Simulation summary

Fr₂TlTaO₄ (Imm2), neutral Tl on the Ta site (Tl_Ta), 32-atom cell by HSE06 hybrid DFT -> calculated largest spacing between adjacent energy levels near the Fermi level 1.640 eV, calculated energy gap between occupied and unoccupied states 1.034 eV, net spin magnetization integrated over the cell 2 μB, highest spin magnetic moment among all atomic sites 0.532 μB
C40 chromium disilicide (P6₂22) by MGGAC -> calculated largest spacing between adjacent energy levels near the Fermi level 0.657 eV, calculated energy gap between occupied and unoccupied states 0.657 eV [experiment: band gap = 0.35 eV (C40, thermal gap, resistivity and Hall effect)]
CaH2O2 (P-3m1), neutral O vacancy, 45-atom cell by DFT (PBEsol) -> calculated largest spacing between adjacent energy levels near the Fermi level 4.162 eV, calculated energy gap between occupied and unoccupied states 4.162 eV
ordered Mg₀.₁₂₅Zn₀.₈₇₅S₀.₆₂₅Se₀.₃₇₅ (Cm), Br dopant on a S site (Br_S) (site 3 of 5), 1 in 10 by HSE06 hybrid DFT -> calculated largest spacing between adjacent energy levels near the Fermi level 2.756 eV, calculated energy gap between occupied and unoccupied states 0.000 eV
high-pressure clinoenstatite (magnesium metasilicate), B dopant on a Si site (B_Si), 1 in 8 by r2SCAN+SOC -> calculated largest spacing between adjacent energy levels near the Fermi level 4.589 eV, calculated energy gap between occupied and unoccupied states 1.079 eV [experiment: undoped MgSiO3 (enstatite, Pbca): band gap = 8.8 eV (300 K, normal-incidence specular reflectance)]
Bi₂Si₃O₉ (P6₃/m), Ir dopant on a Si site (Ir_Si), 1 in 6 by HSE06 hybrid DFT -> calculated largest spacing between adjacent energy levels near the Fermi level 2.390 eV, calculated energy gap between occupied and unoccupied states 2.390 eV, net spin magnetization integrated over the cell 1 μB, highest spin magnetic moment among all atomic sites 0.462 μB
MgBiO₃ (R3), Ca dopant on a Mg site (Ca_Mg) (site 1 of 2), 1 in 8 by r2SCAN meta-GGA -> calculated largest spacing between adjacent energy levels near the Fermi level 1.369 eV, calculated energy gap between occupied and unoccupied states 1.369 eV
ZnN2F2 (C2/m), C substituting for N, 1 in 14 by rev-vdW-DF2 -> calculated largest spacing between adjacent energy levels near the Fermi level 3.656 eV, calculated energy gap between occupied and unoccupied states 0.817 eV